DFT results

rev-vdW-DF2 gives Mo((CH3)3CN)2Cl2 adsorbed on Mo(110) precovered with 6.8 Cl per nm² (periodic surface cell of 1.75 square nanometres) (remark: a ligand has nearly left the adsorbed molecule) a minimum Mo-Mo bond length between adsorbate and surface of 2.75 Å, a d_min(N–Mo), adsorbate N to surface Mo of 2.07 Å, a d_min(Cl–Mo), adsorbate Cl to surface Mo of 2.49 Å, a largest C-C bond length inside the adsorbate of 1.54 Å, a r_max(Mo–N), adsorbate-internal bonds of 1.90 Å and a r_max(C–N), adsorbate-internal bonds of 1.49 Å.